Calculated properties

| Compound | Space group | System | Theory | Remark | Result |
|---|---|---|---|---|---|
| a-InGaZnO (In:Ga:Zn = 4:1:1) | - | O atom (bonded to 4 In; 3.05 Å from the defect) at an O vacancy holding two H (charge 0; as two H on metals; the missing O was bonded to 3 In and 1 Zn; nearest metals In at 2.1 Å, In at 2.1 Å, In at 2.1 Å, In at 3.3 Å and In at 3.8 Å) | HSE06 on r²SCAN geometries | such values missed their lab check; a learned potential made the glass; includes a lasting rearrangement of the glass | quadrupole coupling C_Q of ¹⁷O -1.48 MHz |
| SiMe3(NHSiMe3) adsorbed on bare monoclinic ZrO2(-111) | - | undissociated, 0.75 molecules/nm² | RPBE-D3//r²SCAN+rVV10 | not checked against measurements; at best metastable, as a reacted form is lower in r2SCAN+rVV10 | adsorption energy (negative if bound) -1.19 eV |
| gaseous SiCpMe3 | - | name: (cyclopentadienyl)trimethylsilane | binary-encounter-Bethe (BEB) theory on Hartree-Fock orbitals with an ωB97M-V threshold | not checked against measurements | total electron-impact ionization cross section at 10 eV 0.443 Å²; total electron-impact ionization cross section at 12 eV 1.24 Å²; total electron-impact ionization cross section at 15 eV 3.15 Å²; total electron-impact ionization cross section at 20 eV 8.18 Å²; total electron-impact ionization cross section at 30 eV 15.6 Å²; total electron-impact ionization cross section at 50 eV 21.6 Å² |
| Ba₂Cd₃Bi₄ | Cmce, No. 64 | after r2SCAN structural relaxation, unit cell with a < c < b | HSE06 + Boltzmann transport with a constant mean free path | the same calculation in r2SCAN missed its lab check; without dispersion, so weakly bound layers or chains may lie too far apart; the mean Hall coefficient's sign depends on the scattering that is assumed; may not be converged; so anisotropic that a polycrystal's value can lie far from the mean | ordinary weak-field Hall coefficient at 295 K (negative if electron-like) (field along a) 27.7 ×10⁻¹⁰ m³/C; ordinary weak-field Hall coefficient at 295 K (negative if electron-like) (field along b) 5.67 ×10⁻¹⁰ m³/C; ordinary weak-field Hall coefficient at 295 K (negative if electron-like) (field along c) 4.13 ×10⁻¹⁰ m³/C; ordinary weak-field Hall coefficient at 295 K (negative if electron-like) (averaged over directions) 12.5 ×10⁻¹⁰ m³/C |
| InGaZnO₄ with an amorphous structure | - | O atom (neighbours In at 2.16 Å (which has 6 O), In at 2.19 Å (6 O), In at 2.20 Å (4 O), In at 2.24 Å (6 O); 3.47 Å from the defect) at interstitial H (charge -1; as H on metal; nearest metals Zn at 1.8 Å, In at 1.8 Å, In at 2.6 Å, In at 3.2 Å and Ga at 3.3 Å) | HSE06 on r²SCAN geometries | such values missed their lab check; a learned potential made the glass; usually not the lowest form at this charge; includes a lasting rearrangement of the glass | quadrupole coupling C_Q of ¹⁷O -1.21 MHz; field-gradient asymmetry η 0.31 |
| H-terminated Ge(111) | - | reaction GeH2(g) + H* → GeH3* (insertion in a surface bond) at a surface Ge atom, surface supercell of 1.25 nm² | RPBE//r²SCAN+rVV10 | not checked against measurements | adsorption energy before reaction (negative if bound) -0.31 eV; reaction energy (from the separated reactants to the product) -1.76 eV |
| cubic BAs | F-43m | C on As's site, in its lowest form at each charge | r²SCAN | not checked against measurements | isotropic principal value of the elastic dipole (positive if it expands the crystal) (charge -1, Fermi level at the valence band top) -14.9 eV |
| α-quartz SiO₂ | - | F(O)-F(O) associate, charge -1, spin 1/2, about C1 symmetry, nucleus: O with 2 Si at 1.59 to 1.68 Å, 3.71 Å from the atom with the most spin | HSE06 | this charge is never the stable one | isotropic ¹⁷O hyperfine coupling a -48.7 MHz; axial ¹⁷O hyperfine coupling b (A∥ = a + 2b) -8.15 MHz; quadrupole coupling eQVzz/h of ¹⁷O -4.77 MHz; field-gradient asymmetry η 0.37; net spin on the atom (in its Voronoi cell) 0.056 electrons; net s spin on the atom (in its PAW sphere) 0.005 electrons |
| the gas-phase reaction Zr(NMe2)3(OiPr) → Zr(NMe2)3 + OiPr | - | - | PBE0-D3(BJ) | - | Zr-O distance to the leaving ligand in the reactant 1.945 Å; total Wiberg-Mayer bond order to the leaving ligand 0.92; relaxed force constant of the bond that breaks 325 N/m; Bader charge on the leaving ligand in the reactant -0.67 e; electronic dissociation energy to unrelaxed fragments 508 kJ/mol |
| Sb-doped polar orthorhombic ZrO₂ (Pca2₁) with Sb on 6.25% of cation sites and charge-compensating vacancies on 1.56% of O sites | - | zero pressure, one Zr₃₀Sb₂O₆₃ SQS | r²SCAN+rVV10 | not checked against measurements | lattice constant a 5.298 Å; lattice constant b 5.069 Å; lattice constant c 5.099 Å |
| IrP₂ | P2₁/c, No. 14 | - | rev-vdW-DF2 | not checked against measurements | harmonic enthalpy of formation at 298 K (from solid Ir and black phosphorus) -0.734 eV/atom |
| ZrF₄⁻ formation through loss of neutral H₂O in DEA to gaseous ZrF₄(OH₂) | - | - | r²SCAN-D4//ωB97X-D3(BJ) | not checked against measurements | thermochemical threshold energy at 0 K 0.12 eV |